{"compound": "Sc-Pt-Ni-Zn compound Sc₂PtNiZn₄", "space_group": "#38", "method": "DFT-LDA", "average DOS within approximately ±0.4 eV of the Fermi level [states/eV per atom]": 0.540}